r2SCAN+rVV10 run on α-cristobalite SiO2(101) with 4.9 single silanols per nm², reaction Si-O-H* + SiH3(NiPr2) → Si-O-SiH3* + HNiPr2 (next cycle's ligand exchange; following O-H* + SiCl4 → O-SiCl3* + HCl and then O-SiCl3* + H2O → O-SiCl2(OH)* + HCl and then O-SiCl2(OH)* + H2O → O-SiCl(OH)2* + HCl and then O-SiCl(OH)2* + H2O → O-Si(OH)3* + HCl; the grafted Si is bonded to one O of the surface), 1.63 nm² cell (remark: the saddle covers only part of the step; charges from the smooth valence density) finished: Bader charge on the reacting Si atom in the transition state = 2.69 e, Bader charge on the reacting N atom in the transition state = -1.39 e